We ran DFT-r2SCAN on H_O in a-InGaZnO₄ (cooling rate 3 K/ps) (site average) (remark: a learned potential made the glass; not checked against measurements; leaves out levels buried in the valence band, so may be too shallow; some of its traps are shallow in r2SCAN, and may ionise in a larger cell) and found that its filled Kohn-Sham defect level relative to the conduction band minimum, charge -1 is -0.39 eV.
When V_O in a-In-Ga-Zn-O (In:Ga:Zn = 5:1:6) (site average) is calculated with HSE06 (relaxed in HSE06) (remark: a learned potential made the glass; probably too shallow; leaves out levels buried in the valence band, so may be too shallow; some of its traps are shallow in r2SCAN, and may ionise in a larger cell), the filled Kohn-Sham defect level relative to the conduction band minimum, charge 0 is -1.10 eV.